DFT results

At the r²SCAN ΔSCF on r²SCAN+rVV10 geometries level, a surface As atom (bonded to 2 Ga, and to O of the adsorbate; 0.2 Å above the adsorbate-free surface's top heavy atom) beside adsorbed atomic O on clean (110)-oriented GaAs surface (areal coverage of 0.74 per square nanometer) (remark: its lab check passed, but had no case like this; a bond of the surface opens) shows a ΔEB(As 3d5/2) relative to the substrate line of 0.55 eV, an initial-state As 3d5/2 chemical shift referenced to the substrate signal of 0.27 eV and an As 3d5/2 final-state shift vs. the substrate line of 0.28 eV.